First-principles data

When PdCu₅Al₂ (P4/mmm) is calculated with r2SCAN, the middle principal plasma frequency normalised by the highest is 1, the solar absorptance α_s (flat surface) is 24 %, the T_vis (daylight, 200 nm thick film) is 0.00 %, the LSPR quality factor −ε′/ε″ (λ = 555 nm) is 1.18, the reflectance (555 nm) is 68 % and the polarization-dependent reflectance difference (555 nm) is 15 points.
When the (010) surface of Sc₃Cu (Pnma) is calculated with r2SCAN, the surface energy σ is 1.55 J/m².
When Sn2O3 (R-3) is calculated with r2SCAN, the theoretical Kane energy parameter of the lowest vertical band-to-band transition is 2.73 eV.
We ran r2SCAN on Hf₂NbGe₂ (P4/mbm) and found that its volumetric mass density is 11.00 g/cm^3, its signed distance to the hull of all other phases (positive above) is -5 meV/atom, its cohesive energy E_c is 6.16 eV per atom and its total DOS at the Fermi energy is 0.36 per eV per atom.
When Sb₃Te₂ (P-3m1) (wavelength: 633, thickness: 10) is calculated with r2SCAN+rVV10, the solar absorptance α_s (flat surface) is 31 %, the T_vis (daylight, 10 nm thick film) is 9 %, the width of the photon-energy range with indefinite permittivity is 0.00 eV, the polarization-dependent reflectance difference (633 nm) is 1 points and the color coordinate difference a* − b* is 3.8.
We ran HSE06 on MgZnSeS (P3m1) and found that its cell volume per atom is 23.0 Å^3/atom.
We ran HSE06 on Li₂Ti₄O₉ (P-3c1) and found that its theoretical E_g is 4.68 eV.
We ran r2SCAN on CaAl₂O₄ (Cmcm) and found that its max. principal κ_L (300 K, BTE, r2SCAN) is 7.22 W/(m·K).